Simulation summary

Compound & System & Theory & Remark & Result \\
\hline
reaction of HCl with GeH$_2$(OH)–TeGeH$_3$ (model compound for GeTe) that cleaves the Ge–Te linkage in aqueous solution & direct mechanism with no adduct intermediate, 3 additional explicit waters, preformed etchant complex at 1 mol/L & LC-ωPBE-D3(BJ)/SMD//B3LYP-D4 & this method missed its lab check; the change with temperature is unreliable & log10 of the pseudo-first-order Eyring rate constant per bond in s⁻¹ at 80 °C and 1 mol/L preassociated etchant 2.9 \\
hydrolytic cleavage of the gallium–arsenic bond of the GaAs model compound Ga(OH)$_2$(H$_2$O)-AsH$_2$ by H$_3$O⁺ in aqueous acid & no further explicit waters, etchant at 1 mol/L, hydrolysis & PBE0-D3(BJ)/SMD//B3LYP-D4 & this method missed its lab check; the change with temperature is unreliable; the metal has fewer neighbors than in many solids, so may react far more easily than its film; the metal may hold too few waters; with so few waters the separated reactants lie too high, so the etchant seems too reactive; ωB97M-V's barriers on metals are below measured ones & lg(k/s⁻¹) per bond from Eyring theory at 80 °C and c(etchant) = 1 mol/L 2.6; lg(k/s⁻¹) per bond from Eyring theory at 160 °C and c(etchant) = 1 mol/L 4.6 \\
Si–O bond-breaking reaction with two HF in aqueous etching of SiO$_2$, modeled by the SiF$_3$-OSi(OH)$_3$ cluster & associative route in 1 M pre-associated etchant with 3 extra explicit solvent waters & PBE0-D3(BJ)/SMD//B3LYP-D4 & this method missed its lab check; the change with temperature is unreliable & log10 of the pseudo-first-order Eyring rate constant per bond in s⁻¹ at 80 °C and 1 mol/L preassociated etchant 5.0 \\
aqueous cleavage of the Ge-O bond of Ge(GeH3)3-OH (a cluster model of germanium) by H2O2 (keeping its O-O bond) & 1 M etchant, 3 more waters treated explicitly, associative channel & r2SCAN-D4/SMD//B3LYP-D4 & this method missed its lab check; the change with temperature is unreliable & lg(k/s⁻¹) per bond from Eyring theory at 80 °C and c(etchant) = 1 mol/L -1.6 \\
oxidation of the Ge–Ge bond in the germanium cluster model Ge(OH)$_3$–GeH$_3$ by peracetic acid in aqueous solution & microsolvated by 3 additional H2O, c(etchant) = 1 mol/L, oxidation in multiple steps & PBE0-D3(BJ)/SMD//B3LYP-D4 & this method missed its lab check; the change with temperature is unreliable; ωB97M-V's barriers for Ge and SiGe are far above those from measured etch rates & lg(k/s⁻¹) per bond from Eyring theory at 80 °C and c(etchant) = 1 mol/L -3.6 \\
the aqueous cleavage of the Si-Br bond of Si(SiH3)3-Br (a cluster model of silicon after a halogen's etch) by HO2⁻ (keeping its O-O bond) & 3 further explicit waters, etchant at 1 mol/L, associative path & PBE0-D3(BJ)/SMD//B3LYP-D4 & this method missed its lab check; the change with temperature is unreliable; rough, as its top isn't a saddle & lg(k/s⁻¹) per bond from Eyring theory at 80 °C and c(etchant) = 1 mol/L 6.2 \\
the aqueous cleavage of the Si-N bond of Si(OH)2-NH in the ring Si(OH)2NH(SiH2NH) (a cluster model of silicon nitride) by water (helped by H3PO4) & 3 further explicit waters, etchant at 1 mol/L, associative path & LC-ωPBE-D3(BJ)/SMD//B3LYP-D4 & this method missed its lab check; the change with temperature is unreliable; ωB97M-V's Si-N barriers are far below those from measured etch rates & lg(k/s⁻¹) per bond from Eyring theory at 80 °C and c(etchant) = 1 mol/L 9.4; lg(k/s⁻¹) per bond from Eyring theory at 160 °C and c(etchant) = 1 mol/L 8.3 \\
reaction in which H$_2$PO$_4$⁻ helps water split the Si–N bond of the silicon nitride model fragment Si(NH$_2$)$_2$(OH)-NHSiH$_3$ in an aqueous medium & 1 M etchant, 3 more waters treated explicitly, associative channel & PBE0-D3(BJ)/SMD//B3LYP-D4 & this method missed its lab check; the change with temperature is unreliable; probably overstates the barrier, as another protonated group would leave first; ωB97M-V's Si-N barriers are far below those from measured etch rates & lg(k/s⁻¹) per bond from Eyring theory at 80 °C and c(etchant) = 1 mol/L 5.5; lg(k/s⁻¹) per bond from Eyring theory at 160 °C and c(etchant) = 1 mol/L 6.7 \\
aqueous oxidation of the Si-Si bond of SiF-Si under the dimer of a nine-atom cage cut from Si(100) and capped with H (a cluster model of silicon) by HO2⁻ & microsolvated by 3 additional H2O, c(etchant) = 1 mol/L, oxidation in multiple steps & PBE0-D3(BJ)/SMD//B3LYP-D4 & this method missed its lab check; the change with temperature is unreliable & lg(k/s⁻¹) per bond from Eyring theory at 80 °C and c(etchant) = 1 mol/L 6.6 \\
hydrolysis of the Si-Si bond in SiH$_2$(OH)-SiH(SiH$_3$)$_2$ (a cluster model of silicon) in aqueous solution & model with 3 extra explicit waters, reacting directly in pure water without forming an adduct & LC-ωPBE-D3(BJ)/SMD//B3LYP-D4 & this method missed its lab check; the change with temperature is unreliable & log10(k$_{Eyring}$/s⁻¹) per bond at 80 °C in pure water -2.9; log10(k$_{Eyring}$/s⁻¹) per bond at 160 °C in pure water -1.5 \\
cleavage of the Si–C bond in Si(CH$_2$SiH$_3$)F$_2$-CH$_2$SiH$_3$ (model cluster for SiC or SiCO) by aqueous HF$_2$⁻ & 1 M etchant, 3 more waters treated explicitly, associative channel & LC-ωPBE-D3(BJ)/SMD//B3LYP-D4 & this method missed its lab check; the change with temperature is unreliable & lg(k/s⁻¹) per bond from Eyring theory at 80 °C and c(etchant) = 1 mol/L -10.2 \\
wet-etch step in which aqueous OH⁻ and N(CH$_3$)$_4$⁺ together break the Si-O bond of the SiO$_2$ model Si(OH)F$_2$-OSiH$_3$ & associative route in 1 M pre-associated etchant with 3 extra explicit solvent waters & r2SCAN-D4/SMD//B3LYP-D4 & this method missed its lab check; the change with temperature is unreliable & log10 of the pseudo-first-order Eyring rate constant per bond in s⁻¹ at 80 °C and 1 mol/L preassociated etchant 5.3 \\
OH⁻ attack on a Ge(OH)F$_2$-OGe(OH)$_3$ cluster representing GeO$_2$ with Ge–O bond rupture in aqueous medium & 1 M etchant, 3 more waters treated explicitly, associative channel & LC-ωPBE-D3(BJ)/SMD//B3LYP-D4 & this method missed its lab check; the change with temperature is unreliable & lg(k/s⁻¹) per bond from Eyring theory at 80 °C and c(etchant) = 1 mol/L 4.0 \\
the aqueous cleavage of the Si-H bond of Si(OSiH3)2(SiH3)-H (a cluster model of silicon's native oxide) by HF2⁻ & 3 further explicit waters, etchant at 1 mol/L, associative path & PBE0-D3(BJ)/SMD//B3LYP-D4 & this method missed its lab check; the change with temperature is unreliable; a lower path may exist & lg(k/s⁻¹) per bond from Eyring theory at 80 °C and c(etchant) = 1 mol/L -4.4 \\
the aqueous cleavage of the Hf-O bond of Hf(OH)3-OHf(OH)3 (a cluster model of HfO2) by OH⁻ & 1 further explicit water, etchant at 1 mol/L, hydrolysis & PBE0-D3(BJ)/SMD//B3LYP-D4 & this method missed its lab check; the change with temperature is unreliable; the metal has fewer neighbors than in many solids, so may react far more easily than its film; the metal may hold too few waters; with so few waters the separated reactants lie too high, so the etchant seems too reactive; ωB97M-V's barriers on metals are below measured ones; forms with a further bridge, which can be much lower, were left out & lg(k/s⁻¹) per bond from Eyring theory at 80 °C and c(etchant) = 1 mol/L 5.5 \\
reaction of HF with Sc(OH)F(H$_2$O)–OSc(OH)$_2$(H$_2$O) (model compound for Sc$_2$O$_3$) that cleaves the Sc–O linkage in aqueous solution & 3 additional explicit H₂O, etchant at 1 mol L⁻¹, path starting with binding of the new group at the metal center & r2SCAN-D4/SMD//B3LYP-D4 & this method missed its lab check; the change with temperature is unreliable; the metal has fewer neighbors than in many solids, so may react far more easily than its film; the metal may hold too few waters; ωB97M-V's barriers on metals are below measured ones; forms with a further bridge, which can be much lower, were left out & lg(k/s⁻¹) per bond from Eyring theory at 80 °C and c(etchant) = 1 mol/L 6.8 \\